Within DFT-LDA, CaPt2SrZn (#44) (remark: doubtful: it includes the strain energy of another functional's geometry) is found to have a formation energy of -0.81 eV/atom. Within optB88-vdW, OSSr2 (#166) is found to have a formation energy of -2.86 eV/atom. Within r2SCAN meta-GGA, AgHfIrSc (#216) is found to have a formation energy of -0.60 eV/atom. Pt4CuAgGa2 (Cmmm) was studied in vdW-DF3-opt2, where its formation energy equals -0.37 eV/atom. Within MACE-MPA-0 (machine-learned potential), H4PdSr2 (#139) is found to have a formation energy of -0.61 eV/atom. Within HSE06 hybrid DFT, CuFe2Pd3 (#123) is found to have a formation energy of -0.33 eV/atom. Within MACE-MPA-0+D3(BJ) (machine-learned potential), AsOS2Sb (#36) is found to have a formation energy of -0.61 eV/atom. SnAu2Sb (Pm) was studied in rMS-RPBEl, where its formation energy equals -0.15 eV/atom. LiAgTe (F-43m) was studied in rSCAN, where its formation energy equals -0.63 eV/atom. Within r2SCAN+D3(BJ), Zr3Sn2S5Se5 (P3m1) is found to have a formation energy of -1.24 eV/atom. AlBr4HgSnTl (#8) was studied in r2SCAN+D3(BJ), where its formation energy equals -0.73 eV/atom. Within DFT (PBEsol), As2Mo3P (#190) is found to have a formation energy of -0.43 eV/atom. IrLaSb (#109) was studied in MACE-MPA-0 (machine-learned potential), where its formation energy equals -0.83 eV/atom. Within optB88-vdW, Bi2SeS (R3m) (remark: doubtful: it includes the strain energy of another functional's geometry) is found to have a formation energy of -0.20 eV/atom. Al2In4P3Sb3 (#156) was studied in r2SCAN+D3(BJ) (remark: doubtful: it includes the strain energy of another functional's geometry), where its formation energy equals -0.26 eV/atom. Within HSE06 hybrid DFT, Ba2Ga (I4/mcm) is found to have a formation energy of -0.22 eV/atom. Au2Ga2Te3Se (C2) was studied in DFT (PBEsol), where its formation energy equals -0.20 eV/atom. Al4NbTa3V4 (#25) was studied in DFT-LDA (remark: doubtful: it includes the strain energy of another functional's geometry), where its formation energy equals -0.17 eV/atom. Within MS-B86bl, BiGe2SbSe5 (#8) is found to have a formation energy of -0.17 eV/atom. Within DFT (PBEsol), Cu2GaAlOSe3 (P1) is found to have a formation energy of -0.72 eV/atom. Within MS0, Hf2TiS2Se4 (P-3m1) (remark: doubtful: it includes the strain energy of another functional's geometry) is found to have a formation energy of -1.35 eV/atom. Br6In3K2Tl (#5) was studied in DFT (PBEsol), where its formation energy equals -1.11 eV/atom. Pd5SiSn (#123) was studied in SevenNet-0 (machine-learned potential), where its formation energy equals -0.60 eV/atom. Within DFT-LDA, Cu2GaS4Tl (#121) is found to have a formation energy of -0.51 eV/atom. Ag2HgS2Se2Sn (#42) was studied in optB88-vdW, where its formation energy equals -0.26 eV/atom. AsKNaRb (#186) was studied in MS-PBEl, where its formation energy equals -0.34 eV/atom. Within DFT (PBEsol), I4InK2Na (#10) is found to have a formation energy of -1.29 eV/atom. Cu3PS4 (#121) was studied in DFT-LDA (remark: doubtful: it includes the strain energy of another functional's geometry), where its formation energy equals -0.40 eV/atom. KLiS (#194) was studied in DFT-LDA, where its formation energy equals -1.31 eV/atom. Within DFT-LDA, S3Se2TeZr3 (#156) is found to have a formation energy of -1.50 eV/atom. LaRh2SiAs (I4mm) was studied in BLYP, where its formation energy equals -0.88 eV/atom. Within SevenNet-0+D3(BJ) (machine-learned potential), Hf2O6PbSr (#44) is found to have a formation energy of -3.10 eV/atom.